Calculated properties

| Crystal | Symmetry | Case | Functional | CQ(⁶⁹Ga) [MHz] | Integrated spin magnetization in the atom's Voronoi volume [electrons] |
|---|---|---|---|---|---|
| monoclinic gallium sesquioxide | - | Mg_Ga–Hf_Ga complex, charge +1, spin 1/2, on the Ga site with 6 O at a mean 2.00 Å and the Ga site with 6 O at a mean 2.00 Å, about C1 symmetry, nucleus: Ga with 6 O at 1.93 to 2.09 Å, 2.09 Å from the atom with the most spin | DD-PBE0 on HSE06 geometries | 19.0 | -0.006 |
| wurtzite gallium mononitride | P6_3mc | Li_i–Mn_Ga complex, charge 0, spin 5/2, about Cs symmetry, nucleus: Ga with 4 N at 1.90 to 2.02 Å and 1 Li at 2.33 Å, 3.42 Å from the atom with the most spin, mean of 2 alike | DD-PBE0 on HSE06 geometries | 24.5 | 0.009 |
| indium gallium zinc oxide (InGaZnO4) | P2/m | N_i defect, Ga and Zn ordered in rows, charge 0, spin 1/2, about Cs symmetry, nucleus: Ga with 1 N at 1.91 Å and 4 O at 1.93 to 1.94 Å, 1.91 Å from the atom with the most spin | DD-PBE0 on HSE06 geometries | -35.0 | 0.001 |